lutetium-doped HfO$_{2}$ in the polar Pca2_1 phase, Lu on 6.25% of cation sites with compensating V_O on 1.56% of O sites, lattice-matched to the polar phase's (111) plane under +2% biaxial strain, own minimum-energy orientation, cation disorder from a single Hf$_{30}$Lu$_{2}$O$_{63}$ SQS | GGA-PBEsol (remark: not checked against measurements) | shortest edge of the pseudocubic cell: 5.070 Å | middle edge of the pseudocubic cell: 5.101 Å | longest edge of the pseudocubic cell: 5.278 Å
amorphous Ga-Zn-O with Ga:Zn = 1:1, Zn atom (with a share of the trapped electrons; neighbours O at 1.94 and 1.99 Å; nearest metal Zn at 2.38 Å; 1.77 Å from the defect) at an O vacancy (charge 0; the missing O was bonded to 4 Zn; nearest metals Zn at 1.8 Å, Zn at 1.8 Å, Zn at 1.9 Å, Zn at 3.0 Å and Ga at 3.3 Å) | r²SCAN (remark: not checked against measurements; a learned potential made the glass; with the core hole its sign may differ) | initial-state Zn 1s binding-energy shift (relative to its element's mean in the defect-free film): 1.18 eV | initial-state Zn 1s binding-energy shift (relative to the same atom without the defect): 1.06 eV
Be at the Σ5 (310)[001] symmetric tilt grain boundary in fcc Cu, one solute atom per 0.81 nm² | RPBE (remark: the same calculation in r2SCAN missed its lab check) | segregation energy from a substitutional site in bulk Cu (negative if bound) (most stable site): -0.51 eV
C-type Sc$_{2}$O$_{3}$, Mg atom occupying a Sc lattice site adjacent to a N atom occupying an O lattice site, minimum-energy configuration at every charge state | HSE (remark: the supercell may bias an open shell's anisotropy; not checked against measurements) | transition level above the valence band top at a hydrostatic volume change of -1.5% (+2/+1): 2.089 eV | transition level above the valence band top at a hydrostatic volume change of +1.5% (+2/+1): 2.223 eV | transition level above the valence band top at +2% biaxial strain in the (001) plane in the most favourable orientation (+2/+1): 2.146 eV | transition level above the valence band top at -1% strain under uniaxial stress along [110] in the most favourable orientation (+2/+1): 2.104 eV | transition level above the valence band top at +1% strain under uniaxial stress along [110] in the most favourable orientation (+2/+1): 2.151 eV